ωB97M-V/SMD//B3LYP-D4 predicts that the aqueous cleavage of the Ge-Si bond of Ge(OH)2-Si on an edge of a ten-atom cage cut from silicon and capped with H, as on a (100) face, with Si elsewhere (a cluster model of SiGe) by HF (3 additional explicit water molecules, 1 M etchant, associative mechanism) (remark: this method missed its lab check; ωB97M-V's barriers for Ge and SiGe are far above those from measured etch rates) has a largest free energy barrier at 25 °C measured from the reactants or any preceding minimum of 128.7 kJ mol⁻¹, a log10 of the pseudo-first-order Eyring rate constant per bond in s⁻¹ at 25 °C and 1 mol/L etchant of -9.7 and a base-10 logarithm of the second-order rate constant per bond in L/(mol·s) from the Eyring equation at 25 °C and infinite dilution of -9.7.

ωB97M-V/C-PCM//B3LYP-D4 gives the silicon nitride wet-etch step in which H2O cleaves the Si-N bond of the model cluster Si(OH)3-NHSiH3 in aqueous solution (pure water, 6 explicit water molecules added, associative alternative to the lowest pathway identified) (remark: this method missed its lab check; ωB97M-V's Si-N barriers are far below those from measured etch rates) a largest free energy barrier at 25 °C measured from the reactants or any preceding minimum of 78.3 kJ mol⁻¹.

r²SCAN-D4/SMD//B3LYP-D4 gives the aqueous reaction SiF2NH(SiH2NH)3 (ring cluster model of silicon nitride) + H3PO4 with Si–N cleavage at SiF2-NH (3 additional explicit water molecules, 1 M etchant, associative mechanism, second alternative to the lowest pathway found) (remark: this method missed its lab check; ωB97M-V's Si-N barriers are far below those from measured etch rates) a largest free energy barrier at 25 °C measured from the reactants or any preceding minimum of 49.2 kJ mol⁻¹.

LC-ωPBE-D3(BJ)/SMD//B3LYP-D4 gives the aqueous cleavage of the Ge-O bond of Ge(OH)3-OSiH3 (a cluster model of SiGe's oxide) by HF (1 further explicit water, etchant at 1 mol/L, associative path) (remark: this method missed its lab check) a largest free energy barrier at 25 °C measured from the reactants or any preceding minimum of 51.4 kJ mol⁻¹ and a log10 of the pseudo-first-order Eyring rate constant per bond in s⁻¹ at 25 °C and 1 mol/L etchant of 3.8.